First-principles data

| compound | system | theory | remark | result |
|---|---|---|---|---|
| free-standing (011) slab of polar orthorhombic (Pca21) ZrO2 with 8 cation layers | polar axis ∥ c, 1 (O → 2 Cl)/38 Å² on each face, +/− faces defined by as-cut P | one-shot HSE06 on r²SCAN+rVV10 orbitals and geometries | not checked against measurements; the film left that phase as it relaxed, and what it became depends on the search; rough, as the bare film leaves this phase | E_sub per substitution of 2 Cl for one O on the pristine slab, using HCl and producing H2O (negative when energetically favoured) -1.486 eV |
| a free-standing (100) film of 8 cation layers cut from tetragonal (P42/nmc) HfO2 | indexed on a 3.6 × 3.6 × 5.2 Å cell, with 5 H2O taken up on each face per 37 Å² cell | r²SCAN+rVV10 | this method missed its lab check; it may have no barrier to the lower form; rough, as the bare film leaves this phase; only metastable | average adsorption energy E_ads per H2O molecule, referenced to the clean slab (negative if favourable) -1.134 eV |
| free-standing (001) slab of polar orthorhombic (Pca21) Hf0.5Zr0.5O2 with 6 cation layers | polar c axis, alternating Hf and Zr planes, 4 H2O adsorbed on each surface per 26 Å² cell, surfaces labeled by the as-cut polarization | LDA on r²SCAN+rVV10 geometries | the same calculation in r2SCAN+rVV10 missed its lab check; the film left that phase as it relaxed, and what it became depends on the search; rough, as the bare film leaves this phase | average adsorption energy E_ads per H2O molecule, referenced to the clean slab (negative if favourable) -1.516 eV |